Compound & Symmetry & Functional & Result \\
\hline
AsB$_{3}$GaN$_{3}$ & R3m & DFT-PBEsol & computed bandgap energy 0.00 eV \\
LaPt$_{2}$Zn$_{3}$ & P6/mmm & DFT-r2SCAN & atomic volume 18.1 Å³ per atom \\